At the PET-OMat-S (machine-learned potential) level, SrVFeP2 (I-4m2) shows an elastic constant C44 of 44.59 GPa, a Poisson's ratio (Hill average) of 0.266, a longitudinal speed of sound in a polycrystal of 5.137 km/s, a transverse speed of sound in a polycrystal of 2.902 km/s and an elastic Debye temperature of 367.8 K.

According to PET-OMat-S (machine-learned potential), Sr3Ga (P4/mmm) has an elastic constant C44 of 10.92 GPa, a Poisson's ratio (Hill average) of 0.247, a longitudinal speed of sound in a polycrystal of 3.015 km/s, a transverse speed of sound in a polycrystal of 1.747 km/s and an elastic Debye temperature of 166.1 K.

According to vdW-DF-cx, BiScOS2 (P4/nmm) has an elastic constant C44 of 21.12 GPa, a Poisson's ratio (Hill average) of 0.310, a longitudinal speed of sound in a polycrystal of 4.665 km/s, a transverse speed of sound in a polycrystal of 2.448 km/s and an elastic Debye temperature of 305.2 K.

According to PET-OMAD-S (machine-learned potential), Ca5PdCu4 (P4/mmm) has an elastic constant C44 of 24.77 GPa, a Poisson's ratio (Hill average) of 0.296, a longitudinal speed of sound in a polycrystal of 4.098 km/s, a transverse speed of sound in a polycrystal of 2.207 km/s and an elastic Debye temperature of 264.7 K.

At the PET-MAD-S 1.6 (machine-learned potential) level, ordered MgCuP0.5As0.5 (P-6m2) shows an elastic constant C44 of 5.78 GPa and a Poisson's ratio (Hill average) of 0.398.

At the PET-OMat-S (machine-learned potential) level, CsNaInBi (R3m) shows an elastic constant C44 of 5.34 GPa, a Poisson's ratio (Hill average) of 0.303, a longitudinal speed of sound in a polycrystal of 1.946 km/s, a transverse speed of sound in a polycrystal of 1.034 km/s and an elastic Debye temperature of 97.49 K.

According to MACE-MPA-0 (machine-learned potential), AlSnSb (P-3m1) has an elastic constant C44 of 7.99 GPa, a Poisson's ratio (Hill average) of 0.378, a Vickers hardness (empirical estimate) of 1.766 GPa, a longitudinal speed of sound in a polycrystal of 3.612 km/s, a transverse speed of sound in a polycrystal of 1.601 km/s and an elastic Debye temperature of 168.7 K.

At the PET-OMat-S (machine-learned potential) level, MnFe2Al (P4/mmm) shows an elastic constant C44 of 112.6 GPa and a Poisson's ratio (Hill average) of 0.247.

According to PET-MAD-S 1.6 (machine-learned potential), CuCd2AlTe4 (I-42m) has an elastic constant C44 of 24.24 GPa, a Poisson's ratio (Hill average) of 0.328, a longitudinal speed of sound in a polycrystal of 3.510 km/s, a transverse speed of sound in a polycrystal of 1.776 km/s and an elastic Debye temperature of 188.5 K.

At the PET-OMAD-S (machine-learned potential) level, Ca2Ir4ZnGa3 (P-4m2) shows an elastic constant C44 of 33.56 GPa, a Poisson's ratio (Hill average) of 0.381, a longitudinal speed of sound in a polycrystal of 4.038 km/s, a transverse speed of sound in a polycrystal of 1.770 km/s and an elastic Debye temperature of 228.0 K.

According to PET-OMat-S (machine-learned potential), Mn4Co3Fe (P4/mmm) has an elastic constant C44 of 119.8 GPa, a Poisson's ratio (Hill average) of 0.261, a longitudinal speed of sound in a polycrystal of 6.008 km/s, a transverse speed of sound in a polycrystal of 3.416 km/s and an elastic Debye temperature of 502.3 K.

According to EAM (force field), Ti5Mo4Al (P4/mmm) has an elastic constant C44 of 85.52 GPa, a Poisson's ratio (Hill average) of 0.304, a longitudinal speed of sound in a polycrystal of 6.006 km/s, a transverse speed of sound in a polycrystal of 3.185 km/s and an elastic Debye temperature of 414.8 K.

At the SevenNet-0 (machine-learned potential) level, Hf2Sn (P63/mmc) shows an elastic constant C44 of 15.00 GPa, a Poisson's ratio (Hill average) of 0.426, a longitudinal speed of sound in a polycrystal of 3.342 km/s, a transverse speed of sound in a polycrystal of 1.199 km/s and an elastic Debye temperature of 145.0 K.

At the LDA+U level, TlUF6 (R-3) (remark: doubtful) shows an elastic constant C44 of 4.78 GPa, a Poisson's ratio (Hill average) of 0.326, a longitudinal speed of sound in a polycrystal of 2.380 km/s, a transverse speed of sound in a polycrystal of 1.208 km/s and an elastic Debye temperature of 161.8 K.

At the SevenNet-0 (machine-learned potential) level, CaBePH (P3m1) shows an elastic constant C44 of 40.98 GPa, a Poisson's ratio (Hill average) of 0.253, a longitudinal speed of sound in a polycrystal of 7.159 km/s, a transverse speed of sound in a polycrystal of 4.118 km/s and an elastic Debye temperature of 568.0 K.

At the PET-OMat-S (machine-learned potential) level, CuCo2Ni (I-4m2) shows an elastic constant C44 of 121.3 GPa, a Poisson's ratio (Hill average) of 0.314, a longitudinal speed of sound in a polycrystal of 5.653 km/s, a transverse speed of sound in a polycrystal of 2.944 km/s and an elastic Debye temperature of 440.5 K.

According to SevenNet-l3i5 (machine-learned potential), TiCrFe2Ir2Al2 (P-4m2) (remark: not the ground state) has an elastic constant C44 of 104.5 GPa, a Poisson's ratio (Hill average) of 0.356, a longitudinal speed of sound in a polycrystal of 5.489 km/s, a transverse speed of sound in a polycrystal of 2.598 km/s and an elastic Debye temperature of 369.7 K.

At the SevenNet-0 (machine-learned potential) level, Lu2Pt2In (P4/mbm) shows an elastic constant C44 of 32.03 GPa, a Poisson's ratio (Hill average) of 0.383, a longitudinal speed of sound in a polycrystal of 3.271 km/s, a transverse speed of sound in a polycrystal of 1.424 km/s and an elastic Debye temperature of 172.7 K.

At the PET-OMat-S (machine-learned potential) level, PdAu6Sn (I4/mmm) (keeping the PdAu6Ga lattice) shows an elastic constant C44 of 25.89 GPa, a Poisson's ratio (Hill average) of 0.445, a longitudinal speed of sound in a polycrystal of 3.317 km/s, a transverse speed of sound in a polycrystal of 1.046 km/s and an elastic Debye temperature of 136.9 K.

According to PET-OMat-S (machine-learned potential), Au5NiBi (P4/mmm) has an elastic constant C44 of 22.64 GPa and a Poisson's ratio (Hill average) of 0.398.

At the SevenNet-l3i5 (machine-learned potential) level, InGaMgS4 (R3m) shows an elastic constant C44 of 22.03 GPa, a Poisson's ratio (Hill average) of 0.380, a longitudinal speed of sound in a polycrystal of 4.935 km/s, a transverse speed of sound in a polycrystal of 2.173 km/s and an elastic Debye temperature of 260.1 K.

At the DFT-PBEsol level, AgCuAlInSe4 (I-4) shows an elastic constant C44 of 27.24 GPa, a Poisson's ratio (Hill average) of 0.357, a longitudinal speed of sound in a polycrystal of 4.073 km/s, a transverse speed of sound in a polycrystal of 1.919 km/s and an elastic Debye temperature of 222.6 K.

At the DFT-PBEsol level, Pb2HfTiO6 (Fm-3m) shows an elastic constant C44 of 58.92 GPa, a Poisson's ratio (Hill average) of 0.320, a longitudinal speed of sound in a polycrystal of 5.503 km/s, a transverse speed of sound in a polycrystal of 2.832 km/s and an elastic Debye temperature of 402.5 K.

According to PET-OMAD-S (machine-learned potential), Cd2HgS3 (P3m1) has an elastic constant C44 of 14.03 GPa, a Poisson's ratio (Hill average) of 0.377, a longitudinal speed of sound in a polycrystal of 3.744 km/s, a transverse speed of sound in a polycrystal of 1.666 km/s and an elastic Debye temperature of 191.6 K.

According to MACE-MPA-0+D3(BJ) (machine-learned potential), ordered SnTe0.25S1.75 (P3m1) has an elastic constant C44 of 12.31 GPa and a Poisson's ratio (Hill average) of 0.245.

According to SevenNet-0 (machine-learned potential), Cr3Fe7Ni2Pd2 (P4mm) has an elastic constant C44 of 108.0 GPa, a Poisson's ratio (Hill average) of 0.366, a longitudinal speed of sound in a polycrystal of 5.142 km/s, a transverse speed of sound in a polycrystal of 2.365 km/s and an elastic Debye temperature of 346.6 K.

At the DFT-PBEsol level, TaFe4Hg (F-43m) (on the lattice of TaFe4Zn) shows an elastic constant C44 of 133.3 GPa, a largest spin moment on one atom of 1.577 μB, a Poisson's ratio (Hill average) of 0.311, a longitudinal speed of sound in a polycrystal of 5.718 km/s, a transverse speed of sound in a polycrystal of 2.995 km/s and an elastic Debye temperature of 434.6 K.

At the MACE-MPA-0 (machine-learned potential) level, Ca4SbSe2Cl (I4/mmm) shows an elastic constant C44 of 21.03 GPa, a Poisson's ratio (Hill average) of 0.221, a longitudinal speed of sound in a polycrystal of 4.599 km/s, a transverse speed of sound in a polycrystal of 2.751 km/s and an elastic Debye temperature of 297.6 K.

According to PET-OMat-S (machine-learned potential), Ta6Pd7 (R-3m) has an elastic constant C44 of 45.12 GPa, a Poisson's ratio (Hill average) of 0.348, a longitudinal speed of sound in a polycrystal of 4.509 km/s, a transverse speed of sound in a polycrystal of 2.176 km/s and an elastic Debye temperature of 285.5 K.

According to PET-OMat-S (machine-learned potential), HfMoCN (P3m1) has an elastic constant C44 of 109.5 GPa, a Poisson's ratio (Hill average) of 0.280, a longitudinal speed of sound in a polycrystal of 6.459 km/s, a transverse speed of sound in a polycrystal of 3.570 km/s and an elastic Debye temperature of 525.8 K.

According to PET-MAD-S 1.6 (machine-learned potential), BaCaPCl (R3m) has an elastic constant C44 of 16.16 GPa, a Poisson's ratio (Hill average) of 0.281, a longitudinal speed of sound in a polycrystal of 4.083 km/s, a transverse speed of sound in a polycrystal of 2.255 km/s and an elastic Debye temperature of 239.8 K.

At the MACE-MPA-0 (machine-learned potential) level, LaCuSO (R3m) shows an elastic constant C44 of 5.50 GPa and a Poisson's ratio (Hill average) of 0.398.